Simulation summary

Calculations on neutral Vac(Ag) in monoclinic Ag1 Au2 Cs1 Se2 (space group C2/m, #12) (36-atom simulation cell, with respect to the elemental phases) with r2SCAN+D3(BJ) (remark: doubtful: it includes the strain energy of another functional's geometry) yield a defect formation energy of 1.02 eV.

With GGA-PBEsol, we obtain for cubic Pb6 Sr1 Y1 (space group Fm-3m, #225) a transverse speed of sound in a polycrystal of 1.295 km/s and an elastic Debye temperature of 141.3 K.

Calculations on a (100) slab of tetragonal Ag1 Ge2 Hf1 (space group P4/nmm, #129) (d_slab = 7.7 Å) with TASK yield a work function of 4.29 eV.

With HSE, we obtain for hexagonal Cu1 In3 La3 Pt2 (space group P-62m, #189) a volume of 23.8 Å³/atom.

With SCAN, we obtain for the (110) surface of Pb3Sn2S3Se2 (space group I4mm) (11.8 Å film) a calculated smallest direct gap of 1.368 eV.

With GGA-PBEsol, we obtain for a neutral S-on-Te antisite (site 4 of 4) in a sheet of Ga6Te4SeS (60-atom cell) (remark: doubtful) an electron affinity of 3.79 eV.

Calculations on the (110) surface of PdNiSb (space group F-43m) (10.4 Å film) with MACE-MPA-0 (machine-learned potential) yield a surface energy of 0.92 J/m2.

With MACE-MPA-0 (machine-learned potential), we obtain for trigonal K1 Na1 Rb1 Sb1 (space group P-3m1, #164) a shear modulus (Hill average) of 8.38 GPa, a Young's modulus (Hill average) of 20.54 GPa, an elastic constant C11 of 30.24 GPa, an elastic constant C12 of 10.76 GPa, an elastic constant C13 of 5.47 GPa and an elastic constant C33 of 16.07 GPa.